First-principles data

GGA-PBEsol run on hydroxylated (101) face of α-cristobalite SiO2 with 4.9 OH nm⁻² present as single silanols, band of the antisymmetric Si-O stretch of O bonded to two Si (one mode per cell) at the reacting site after the step O-H* + SiMe3(NEt2) → O-SiMe2(NEt2)* + CH4, slab model with a cell area of 1.6 nm² (remark: not checked against measurements; the product may have lower forms) finished: infrared intensity (per cell, field normal to the surface) = 280 km/mol